Formula  Space group  Case  Method  Remark  Result  measured
BaLi8Pt4  I4/mmm  -  DFT-r2SCAN  -  cell volume per atom 17 Å^3/atom  -
Ni2Pt3  P4/m  (211) surface  DFT-r2SCAN  -  workfunction 5.2 eV  -
Cu2GeHgS3Se  Cm  -  DFT-HSE06  -  calculated direct gap E_g^dir 0.94 eV; calculated E_g (with SOC) 0.93 eV  -
silver sulphide (Ag2S)  P212121  -  DFT-r2SCAN  -  ΔE_f -0.1 eV/atom  Ag2S (acanthite, P21/c): formation enthalpy = -32.6 kJ/mol (298.15 K)
GeSi7  P63mc  -  DFT-HSE06  -  calculated bandgap energy 0.8 eV  -
Dy5Al3O12  Ia-3d  -  DFT-r2SCAN  4f moments left out  magnetic moment 0.0 Bohr magnetons per atom  -
C4Hf2NTiZr2  C2/m  -  DFT-r2SCAN  -  cell volume per atom 12 Å^3/atom  -
beta-NaFeO2-type lithium indium selenide  -  -  DFT-r2SCAN  -  ion-clamped dielectric constant (r²SCAN) 5.31  -
B2MgNi3  P6222  (20-21) surface, spin polarisation off  DFT-r2SCAN  -  surface formation energy 2.2 J/m²  -
Ge4Se14Y5  P1  -  r2SCAN+rVV10  -  calculated bandgap energy 0.8 eV  -
PbS3  P-421m  -  DFT-HSE06  -  calculated bandgap energy 1.1 eV  -
In8MgSc7Te16  C2/m  -  r2SCAN+rVV10  -  ΔE_f -1.0 eV/atom  -
B4CrLa  Pbam  -  DFT-r2SCAN  -  magnetic moment 0.0 Bohr magnetons per atom  -
IInK2O6  Fm-3m  -  DFT-r2SCAN  -  crystallographic density D_x 5.29 g cm⁻³; E_hull (compound itself excluded from the hull) 35 meV/atom; atomisation energy per atom 3.50 eV/atom  -
HSeZr2  P4/nmm  face: (0 0 1)  r2SCAN+rVV10  -  contribution of {001} to the surface area of the equilibrium crystal shape (ECS) 65 %  -
Be3Te4Zn  P63mc  -  r2SCAN+rVV10  -  cell volume per atom 24 Å^3/atom  -